Computed values

| Formula | System | Functional | Remark | Result |
|---|---|---|---|---|
| V_O+F near the SiO$_2$/Si$_{0.75}$Ge$_{0.25}$(001) interface, with the Si$_{0.75}$Ge$_{0.25}$ strained to Si | depth in a-SiO$_2$ = 0.4 Å, relative to interface 1 | HISS | one site in one model; its depth differs with its charge; the same calculation in HSE06 missed its lab check | transition level above valence band of Si0.75Ge0.25 (+1/0) 0.81 eV |
| Ni on Si's site near the interface of pseudomorphic Si0.75Ge0.25 on Si(001) | 2.1 Å into the Si$_{0.75}$Ge$_{0.25}$ from interface 1, site bonded to 4 Si | TASK | one site in one model | transition level above valence band of Si0.75Ge0.25 (0/-1) 0.30 eV; transition level above valence band of Si0.75Ge0.25 (-1/-2) 0.73 eV |